Crystal	Space group	Case	Theory	Average nearest-neighbor distance at the 5-coordinate Ti site [Å]
YbTiWO6	P4mm, No. 99	on the lattice of YbHfWO6	PBEsol	1.951